Computed values

* Pt5GaP (space group P4/mmm, no. 123): HSE06 hybrid DFT formation energy -0.65 eV/atom
* ScHfNi (space group P4/nmm, no. 129): PET-OMat-S (machine-learned potential) formation energy -0.29 eV/atom
* LaNi3Cu2 (space group Cmmm, no. 65): GGA-PBEsol formation energy -0.25 eV/atom; vs experiment: LaNi3Cu2 (P6/mmm): formation enthalpy = -128.3 kJ/mol, or -0.2216 eV/atom (298 K)
* CuAl2-type Ta2Ni: DFT-LDA (remark: doubtful: it includes the strain energy of another functional's geometry) formation energy -0.23 eV/atom
* TaPt (space group P4/nmm, no. 129): RPA@r²SCAN formation energy -0.65 eV/atom
* CaMgGe (space group P4/nmm, no. 129): DFT-LDA (remark: doubtful: it includes the strain energy of another functional's geometry) formation energy -0.59 eV/atom
* TiRuAl (space group P-62m, no. 189): r2SCAN meta-GGA formation energy -0.61 eV/atom
* AsSBr (space group P-1): rVV10 formation energy -0.48 eV/atom
* LaBiO4 (space group C2/c, no. 15): r2SCAN meta-GGA formation energy -2.16 eV/atom
* Pb2SnF8 (space group C2/m): GGA-PBEsol formation energy -2.43 eV/atom
* BaTeF6 (space group C2/m, no. 12): r2SCAN meta-GGA formation energy -2.87 eV/atom
* NaAg3SiSe4 (space group P-43m, no. 215): SCAN formation energy -0.30 eV/atom
* BaSc2Ag3 (space group P4/mmm): r2SCAN meta-GGA formation energy -0.21 eV/atom
* LiZrRhPb (space group F-43m, no. 216): GGA-PBEsol formation energy -0.56 eV/atom
* BaSrLa2Au8 (space group Immm): r2SCAN meta-GGA formation energy -0.84 eV/atom
* Y2NBr3 (space group C2/m, no. 12): PET-OMAD-S (machine-learned potential) formation energy -2.02 eV/atom